Computed values

RPBE on rescaled r²SCAN geometries run on one boron atom introduced into the amorphous Ta₂N structure, in one cell, at the most stable site, with nearby atoms Ta 2.18, Ta 2.21, Ta 2.29, Ta 2.33, Ta 2.40, Ta 2.62 Å away, without zero-point energy (remark: not checked against measurements; a learned potential made the glass) finished: solution energy at the most stable site (per atom, from α-rhombohedral B) = -1.01 eV
RPBE//r²SCAN+rVV10 run on Si(111) whose top-layer Si atoms each carry one H, etch step (*Si)SiF3 + F(g) → *Si• + SiF4(g) (F• breaking the last Si-Si back bond; once the site has reacted with 2 HF), 1.15 nm² supercell (remark: not checked against measurements) finished: ΔEr from isolated reactants to desorbed products = -5.02 eV
DFT-HSE06 run on wurtzite aluminium nitride in P6₃mc, mercury dopant on an aluminum site (Hg_{Al}), ground-state structure at each charge state q (remark: not checked against measurements) finished: formation energy relative to the unstrained crystal at -1.5% hydrostatic volume strain, charge -1, Fermi energy at the valence band edge = 232 meV, formation energy relative to the unstrained crystal at +1.5% hydrostatic volume strain, charge -1, Fermi energy at the valence band edge = -227 meV, formation enthalpy change of the defect in charge state -1 with -2% equibiaxial strain in the (001) plane, Fermi energy at the valence-band edge = 570 meV, formation enthalpy change of the defect in charge state -1 with +2% equibiaxial strain in the (001) plane, Fermi energy at the valence-band edge = -600 meV, change in defect formation energy at -1% strain under uniaxial stress along [100] for charge state -1, most favorable orientation, Fermi level at the VBM = 106 meV, change in defect formation energy at +1% strain under uniaxial stress along [100] for charge state -1, most favorable orientation, Fermi level at the VBM = -110 meV
RPBE//rev-vdW-DF2 run on CH₃CH₂CH₂CH₂* → CH₃CH₂CH₂CH* + H* on the Ni/Si-terminated NiSi(010) surface (lattice parameters b < a < c) (remark: not checked against measurements) finished: surface reaction energy ΔE, each adsorbate in its own cell = 0.01 eV